Computed values

K4ZnFe2GeS8 (No. 3) was studied in r2SCAN meta-GGA, where its computed least direct gap equals 1.70 eV. NiSe3I2 (No. 2) was studied in r²SCAN+rVV10, where its formation energy equals -0.05 eV/atom.